Simulation summary

OV⁰ with C at a back site in 3C-SiC strained by (+1.2%, +0.6%, +1%) by VASP (PBE, k-mesh) -> zero-phonon line 0.9450 eV, Huang-Rhys factor S 1.62, Stark dipole along z -0.378 D
uncharged SV defect in a (+0.8, +0.8, 0)%-strained 3C-SiC crystal by our DFT code (PBE) -> zero-phonon line 0.6892 eV, Huang-Rhys factor S 2.11, Stark dipole along z -1.90 D